α-cristobalite SiO2(101) with 4.9 single silanols per nm², band of the symmetric N-C stretch of CH3 bonded to N (3 modes per cell) at the reacting site after the step Mg-O-H* + Hf(NMe2)4 → Mg-O-Hf(NMe2)3* + HNMe2 (earlier: MgCp2 binds at O-H and loses Cp as CpH, then H2O replaces the grafted group's Cp with OH, releasing CpH), 1.6 nm² cell by PBEsol (remark: not checked against measurements; the product may have lower forms; rough, from few k-points) → infrared intensity per cell, sum of the two in-plane polarizations 280 km/mol
otherwise hydrogen-covered silicon (110) face, band of the Si-H stretch of SiH bonded to Ge and two Si (one mode per cell) beside the reacting site before the step B2H6(g) → BH3* + BH3(g) (at two bonded surface atoms (bare Ge and bare Ge)), simulation cell of 1.3 nm² by PBEsol (remark: not checked against measurements; rough, from few k-points) → infrared intensity per cell, sum of the two in-plane polarizations 60 km/mol
bare Ru(0001), band of the symmetric C-H stretch of CH3 bonded to C (one mode per cell) at the reacting site before the step Et* → CH2=CH2* + H* (earlier: Et is adsorbed alone), 1.0 nm² cell by PBEsol (remark: not checked against measurements) → infrared intensity per cell for polarization perpendicular to the surface 12 km/mol
β-Si3N4(0001) surface terminated with 6.0 NH2 and 6.0 NH per nm², band of the symmetric N-C stretch of CH3 bonded to N (one mode per cell) at the reacting site after the step N-Hf(NH2)(NMe2)2* + NH3 → N-Hf(NH2)2(NMe2)* + HNMe2 (earlier: Hf(NMe2)4 binds at N-H and loses NMe2 as HNMe2, then NH3 replaces the grafted group's NMe2 with NH2, releasing HNMe2), simulation cell of 1.5 nm² by rev-vdW-DF2 (remark: not checked against measurements; the product may have lower forms) → infrared intensity per cell for polarization perpendicular to the surface 0.1 km/mol
bare iridium (111) substrate, band of the skeletal bend at N bonded to two C, Ir and Ti (mixed with the skeletal bend at Ti bonded to three Ir and three N; the lower in wavenumber of 2 such; 2 modes per cell) at the reacting site after the step Ti(NMe2)4 → Ti(NMe2)3* + NMe2*, simulation cell of 1.0 nm² by PBEsol (remark: not checked against measurements; the product may have lower forms) → infrared intensity per cell for polarization perpendicular to the surface 0.9 km/mol